With r²SCAN+rVV10, we obtain for a single Ta adatom on graphene with its in-plane lattice constant expanded by 3% in both directions a nearest-neighbor C distance at the saddle point of the minimum-barrier hop of 2.26 Å, a hTS of the easiest hop (zero at the clean surface's outermost atom) of 2.09 Å, a net atomic charge from Bader analysis at the saddle of the easiest hop of 0.70 e and an absolute Hirshfeld spin moment of the adatom at the saddle point of the easiest hop of 3.50 μ_B.